A C atom (in C9H24N3Zr; bonded to 3 H and C; one of 3 alike) of the adsorbed product of the step O-H* + Zr(NEtMe)4 → O-Zr(NEtMe)3* + HNEtMe on hydroxylated monoclinic ZrO$_{2}$(-111) surface (4.5 bridging OH/nm²) (surface coverage 0.75 nm⁻²) was studied in r2SCAN+rVV10 (remark: the product may have lower forms), where its internuclear distance of the carbon-hydrogen bond equals 1.09 Å, its length of the C–C bond equals 1.52 Å and its height along the surface normal, measured from the adsorbate-free slab's topmost heavy atom equals 2.1 Å.
Interstitial Si in β-Si3N4 in P63/m (net spin 1 μB at charge -3 and 0 μB at charge -4, in a metastable form at charge -4) was studied in DD-r2SCAN (remark: an unsure charge correction; such values missed their lab check), where its E(q = -3, R$_{eq}$ of q = -4) − E(q = -3, R$_{eq}$ of q = -3) equals 0.66 eV, its Huang-Rhys parameter for charge state -3, from the relaxed geometry of charge state -4 equals 8.5, its effective phonon energy at charge -3, -3/-4 configuration coordinate equals 65 meV, its E(q = -4, R$_{eq}$ of q = -3) − E(q = -4, R$_{eq}$ of q = -4) equals 0.64 eV, its Huang-Rhys parameter for charge state -4, from the relaxed geometry of charge state -3 equals 8.3 and its effective phonon energy at charge -4, -3/-4 configuration coordinate equals 65 meV.
Within BEEF-vdW on rev-vdW-DF2 geometries, an ordered monolayer of the amine C18H39N (R-NH2 → RNH2*, R = octadecyl) on clean Cu(111) (areal density 4.55 nm⁻², 1-molecule supercell) (remark: not checked against measurements) is found to have a grafting energy per molecule from the vapour onto the ungrafted surface (favourable when negative) of -1.42 eV and a work function of the bare surface of 4.98 eV.
An O atom (bonded to 1 In, 2 Ga and 1 Zn at 1.87 to 2.22 Å) in amorphous InGaZnO4 of low density (5.53 g/cm³) (defect-free, quenched sample 1) was studied in LAK on r2SCAN geometries (remark: such values missed their lab check; a learned potential made the glass), where its ¹⁷O quadrupolar coupling constant C_Q equals -2.54 MHz.
Within harmonic transition-state theory on r2SCAN+rVV10//rev-vdW-DF2, the bond scission of adsorbed SiH$_{2}$CH$_{3}$ that gives CH$_{3}$* and SiH$_{2}$* on the Si-terminated (110) surface of Mo$_{5}$Si$_{3}$ (remark: the same calculation in rev-vdW-DF2 missed its lab check on barriers) is found to have a lg(k$_{fwd}$/s⁻¹) at 200 °C of -6.9, a lg(k$_{fwd}$/s⁻¹) at 300 °C of -3.5, a lg(k$_{fwd}$/s⁻¹) at 400 °C of -1.2 and a log10 of the backward rate constant in site⁻¹ s⁻¹ at 300 °C and unit coverages of 1.0.
Within r2SCAN+rVV10, free-OH-terminated a-SiO$_{2}$ with 4.1 HF/nm² adsorbed (rearranged structure) (in-plane supercell area: 1.45 nm2) (remark: a rebuilt layer, which a real surface needn't reach; from a provisional projection; one patch of a glass that a learned potential made) is found to have a mean ICOHP of the intact O–Si back bonds before modification, for surface O bonded to 1 H of the added atoms of -8.69 eV and a final-state average ICOHP of the unbroken back bonds to Si of surface O atoms having 1 added H neighbours of -9.11 eV.
the aqueous equilibrium NH3OH⁺ ⇌ NH2OH + H⁺ (ligand, in any protonation state: hydroxylamine) was studied in r2SCAN-D4/SMD//B3LYP-D4 with 12 explicit outer waters (remark: the method's mean absolute error on like measurements is 2.0 log units), where its acidity constant pK_a at 25 °C equals 5.1.
A Zn atom (bonded to 4 O at 1.91 to 2.03 Å) in amorphous oxide with a metal composition of In:Ga:Zn = 1:3:2 (melt-quench model no. 7, without defects) was studied in HSE06 on r2SCAN geometries (remark: such values missed their lab check; a learned potential made the glass), where its ⁶⁷Zn quadrupolar coupling constant C_Q equals -16.2 MHz.